Simulation summary

At the r2SCAN level, monoclinic Li6Ba2Mg (C2/m, #12) shows a shear modulus of 5 GPa and a Young's modulus of 14 GPa.

According to r²SCAN+rVV10, HfZr3O8 (P-1) has a shear modulus of 96 GPa and a Young's modulus of 244 GPa.

According to r²SCAN+U, orthorhombic Ba7Cu24CoO32 (Fmm2, #42) has a shear modulus of 38 GPa and a Young's modulus of 98 GPa.

According to r2SCAN, monoclinic Tm2Mo2C3 (C2/m, #12) has a shear modulus of 91 GPa and a Young's modulus of 233 GPa.

According to r2SCAN, cubic La12Ni6Al (Im-3, #204) has a shear modulus of 13 GPa and a Young's modulus of 35 GPa.

According to r2SCAN, Ag2HgSnTeSe3 (Cm) has a shear modulus of 13 GPa and a Young's modulus of 35 GPa.

According to r2SCAN, tetragonal SrIrGa3 (I4mm, #107) has a shear modulus of 30 GPa and a Young's modulus of 81 GPa.

At the r²SCAN+rVV10 level, triclinic Cu8Mg16In7WSe32 (P1, #1) shows a shear modulus of 16 GPa and a Young's modulus of 43 GPa.

According to r2SCAN, monoclinic Co5Pt2 (C2/m, #12) has a shear modulus of 82 GPa and a Young's modulus of 219 GPa.

At the r2SCAN level, triclinic Ni2Ir13 (P-1, #2) shows a shear modulus of 204 GPa and a Young's modulus of 513 GPa.

At the r2SCAN level, cubic Zr4Ni2N (Fd-3m, #227) shows a shear modulus of 74 GPa and a Young's modulus of 192 GPa.

At the r2SCAN level, ZrRhGe (Pnma) shows a shear modulus of 87 GPa and a Young's modulus of 223 GPa.

According to r²SCAN+rVV10, trigonal Dy3InSe2 (P-3m1, #164) has a shear modulus of 37 GPa and a Young's modulus of 95 GPa.

At the r2SCAN level, orthorhombic Zr3RhN (Cmcm, #63) shows a shear modulus of 76 GPa and a Young's modulus of 199 GPa.

According to r2SCAN, tetragonal ScHfSb (P4/nmm, #129) has a shear modulus of 41 GPa and a Young's modulus of 108 GPa.

At the r2SCAN level, hexagonal ScNi2Ga (P63/mmc, #194) shows a shear modulus of 50 GPa and a Young's modulus of 133 GPa.

At the r2SCAN level, cubic Co3Ir (Pm-3m, #221) shows a shear modulus of 107 GPa and a Young's modulus of 277 GPa.

At the r2SCAN level, monoclinic Na2Cu4S3 (C2/m, #12) shows a shear modulus of 23 GPa and a Young's modulus of 61 GPa.

At the r2SCAN level, cubic ScTaOs2 (Fm-3m, #225) shows a shear modulus of 136 GPa and a Young's modulus of 345 GPa.

At the r²SCAN+rVV10 level, Ni6InTe2 (I4mm) shows a shear modulus of 55 GPa and a Young's modulus of 144 GPa.

According to r2SCAN, triclinic Fe2GeO5 (P-1, #2) has a shear modulus of 70 GPa and a Young's modulus of 181 GPa.

At the r²SCAN+U level, langasite-type Ba3Fe3TaSi2O14 shows a shear modulus of 40 GPa and a Young's modulus of 105 GPa.

According to r2SCAN, hexagonal Na3La9O3(BO3)8 (P-62m, #189) has a shear modulus of 54 GPa and a Young's modulus of 142 GPa.

According to r2SCAN, tetragonal ordered Sn0.25Ge0.75 (P-4m2, #115) has a shear modulus of 42 GPa and a Young's modulus of 103 GPa.

At the r2SCAN level, rhombohedral Mg3(AsO4)2 (R-3m, #166) shows a shear modulus of 81 GPa and a Young's modulus of 202 GPa.

At the PBEsol level, cubic Laves phase NdIr2 shows a shear modulus of 87 GPa and a Young's modulus of 229 GPa.

According to PBEsol, monoclinic Sr7Mg16PtP16 (Cm, #8) has a shear modulus of 35 GPa and a Young's modulus of 87 GPa.

According to PBEsol, hexagonal La5Bi3 (P63/mcm, #193) has a shear modulus of 26 GPa and a Young's modulus of 68 GPa.

According to r2SCAN, rhombohedral Mg2Ti5C3 (R-3m, #166) has a shear modulus of 57 GPa and a Young's modulus of 147 GPa.

According to r2SCAN, Nb2CP MAX phase has a shear modulus of 148 GPa and a Young's modulus of 366 GPa.

According to r2SCAN, Ba2Rh3 (Cmce) has a shear modulus of 20 GPa and a Young's modulus of 54 GPa.

At the r²SCAN+rVV10 level, hexagonal BiNi2Te2 (P63/mmc, #194) shows a shear modulus of 25 GPa and a Young's modulus of 64 GPa.